First-principles data

According to r2SCAN+SOC, the (010) facet of intermetallic Ba3Ag2Sn2 [C2/m] (4.9 Å thick film) has a work function of 1.61 eV.
According to LDA, a neutral fluorine vacancy defect in RbCl2F [P4/mmm] (supercell of 32 atoms) has a net spin moment of the cell of 1 μB and a largest spin moment on one atom of 0.513 μB.
According to HSEsol, a neutral Ni vacancy (next to 6 Ag and 6 Ni) in Ni7Ag2 [P-31m] (27-atom cell) has a density of states within about 0.4 eV of the Fermi level of 0.329 states/eV per atom, a spin polarisation near the Fermi level of -44.93 % and a largest spin moment on one atom of 1.099 μB.
According to r2SCAN, a titanium-on-hafnium substitution in MgZn2-type HfMn2 (1/12 substitution) (remark: doubtful) has a density of states within about 0.4 eV of the Fermi level of 0.960 states/eV per atom, a spin polarisation near the Fermi level of -0.82 %, a net spin moment of the cell of 13.35 μB and a largest spin moment on one atom of 3.128 μB.
According to HSE06, a zinc-on-manganese substitution in yttrium manganese aluminum oxide YMn3Al4O12 [Im-3] (1/6 substitution) (remark: not the ground state) has a largest spin moment on one atom of 3.829 μB.
According to PET-OMat-S (machine-learned potential), a germanium-on-gallium substitution (9-fold site) in intermetallic Mg2Ga [P31c] (1/18 substitution) (remark: doubtful) has a substitution energy of -0.01 eV.
At the HSE06 level, the (010) facet of Pb2CdSeTe2 [Imm2] (9.3 Å thick film) shows a theoretical smallest direct gap of 0.928 eV.
At the r2SCAN level, a neutral copper-on-phosphorus antisite defect (4-fold site) in La3Cu4P4O2 [I4/mmm] (26-atom simulation cell, with respect to the elemental phases) shows a formation energy of 2.03 eV.
At the HSE06 level, a neutral titanium-on-tungsten antisite defect (next to 4 Ta, 3 Ti and 1 W) in intermetallic TiTaW2 [P-3m1] (36-atom simulation cell, with respect to the elemental phases) (remark: doubtful: it includes the strain energy of another functional's geometry) shows a formation energy of 0.18 eV.
According to PBEsol, the (110) surface of CsCl-type LaTl [Pm-3m] (13.9 Å film) has a work function of 3.19 eV.
At the HSE12 level, Ti2V3Fe [R-3m] shows an elastic constant C33 of 353.4 GPa, an elastic constant C44 of 96.39 GPa and a Poisson's ratio (Hill average) of 0.313.
According to PET-OMat-S (machine-learned potential), the (10-10) facet of intermetallic La3RuIn [P6_3/mmc] (13.0 Å thick film) has a surface energy of 0.42 J/m2.
At the HSE06 level, the (110) facet of lanthanum gold sulfide La3AuS6 [P-1] (10.7 Å thick film) shows a theoretical smallest direct gap of 1.589 eV.
At the PBEsol level, a neutral francium vacancy defect in francium rubidium bromide FrRb2Br3 [P-3m1] (24-atom simulation cell, with respect to the elemental phases) shows a formation energy of 4.67 eV.
At the WC level, Zr2Ir2CoNiAl2 [P-4m2] shows a volume of 14.9 Å³/atom.
According to r2SCAN, a neutral tellurium vacancy defect (site 1 of 2) in Sc6Ge2PTe3 [C2/m] (supercell of 36 atoms) has a mean outward shift of the defect site's first shell of neighbours of 0.009 Å and a largest shift of a host atom of 0.046 Å.
At the r2SCAN+D3(BJ)-ATM level, the (010) facet of LiCNS [Pnma] (9.1 Å thick film) shows an ionization potential of 6.31 eV.
According to r2SCAN, the (010) facet of intermetallic Sc6Ir5Pt [Cmmm] (13.3 Å thick film) has a density of states within about 0.2 eV of the Fermi level of 0.621 states/eV per atom.
According to r2SCAN, a germanium-on-aluminum substitution in intermetallic Mg3Zn8Al [R3m] (1/4 substitution) (remark: doubtful) has a density of states within about 0.4 eV of the Fermi level of 0.247 states/eV per atom.
At the r2SCAN level, a neutral manganese vacancy defect in manganese chromium selenide MnCr2Se4 [P-1] (supercell of 28 atoms) (remark: doubtful: the moment doesn't fit the electron count, so bands are partly filled on this k-mesh) shows a net spin moment of the cell of 3.626 μB and a largest spin moment on one atom of 4.048 μB.
According to PBEsol+DMFT, the (001) facet of hafnium nickel telluride HfNi2Te3 [C2/m] (7.1 Å thick film) has a largest lasting moment of a d shell in the paramagnet of 0.299 μB, a largest instantaneous moment of a d shell of 1.020 μB and a mass enhancement of the quasiparticles of 1.755.
According to r2SCAN+D3(BJ), a free-standing 2D crystal of cadmium tin bromide Cd2SnBr6 [C2/m] (N = 2 layers) has an electron affinity of 3.63 eV.
According to HISS, a neutral nitrogen-on-carbon antisite defect (site 1 of 2) in ordered Hf0.5Ti3.5CN [Pmm2] (supercell of 36 atoms) has a density of states within about 0.4 eV of the Fermi level of 0.373 states/eV per atom.
At the SevenNet-l3i5 (machine-learned potential) level, the (11-20) facet of intermetallic BaCu [R-3m] (6.6 Å thick film) shows a surface energy of 0.32 J/m2.
At the mTASK level, a free-standing 2D crystal of ordered GaTe0.25Se0.25S0.5 [Pm] (layer count 1) (remark: doubtful) shows an electron affinity of 2.70 eV.
According to HSE06, intermetallic NbAl [P4/nmm] has a volume of 17.3 Å³/atom.
According to r2SCAN, BaCaAg2SeTeF2 [Imm2] has a formation energy of -2.18 eV/atom.
According to MACE-MPA-0 (machine-learned potential), intermetallic Zr6RuIn [R-3] has a volume of 21.3 Å³/atom.
According to PBEsol, a neutral tin vacancy defect in distrontium stannate [Pbam] (supercell of 28 atoms) has a net spin moment of the cell of 4 μB and a largest spin moment on one atom of 0.648 μB.
According to PBEsol, a lead-on-platinum substitution in calcium platinum oxide CaPt2O4 [P4_2/mmc] (1/8 substitution) has a substitution energy of 0.21 eV.
According to r2SCAN, a thin (0001)-oriented layer of intermetallic V3Ru2Fe2 (~12 Å thick, indexed on the ordered crystal's axes, outermost Fe replaced by Co) (remark: doubtful) has a work function of 4.71 eV.
At the HSE12 level, the (100) surface of Eu2CN2Cl2 [C2/m] (9.4 Å film) shows an ionization potential of 3.46 eV.